compound, symmetry, theory, result
stannite Cu2ZnSiTe4, -, r²SCAN, calculated band gap volume deformation potential -1.62 eV; pressure derivative of the band gap 28.6 meV per GPa; calculated derivative of the smallest direct bandgap with respect to ln V -3.13 eV
orthorhombic Ac2TiO5, Pna21, r²SCAN, calculated band gap volume deformation potential -0.37 eV; pressure derivative of the band gap 3.7 meV per GPa; calculated derivative of the smallest direct bandgap with respect to ln V -0.84 eV
triclinic Sr16AuZr7O32, P-1, r²SCAN, calculated band gap volume deformation potential -0.12 eV; pressure derivative of the band gap 1.0 meV per GPa
cubic ordered Mg0.75Zn0.25O, Pm-3m, r²SCAN, calculated band gap volume deformation potential -5.68 eV; pressure derivative of the band gap 32.8 meV per GPa; calculated derivative of the smallest direct bandgap with respect to ln V -9.28 eV
Mn2SnO6, P-31m, r²SCAN, calculated band gap volume deformation potential -3.84 eV; pressure derivative of the band gap 16.8 meV per GPa; calculated derivative of the smallest direct bandgap with respect to ln V -4.34 eV; relative increase in magnetic moments upon 1% volume expansion 0.27 %
orthorhombic perovskite SrPbO3, -, r²SCAN, calculated band gap volume deformation potential -3.03 eV; pressure derivative of the band gap 24.4 meV per GPa; calculated derivative of the smallest direct bandgap with respect to ln V -3.03 eV
Na2TlVO4, I-42m, r²SCAN, calculated band gap volume deformation potential 1.02 eV; pressure derivative of the band gap -21.0 meV per GPa; calculated derivative of the smallest direct bandgap with respect to ln V 1.20 eV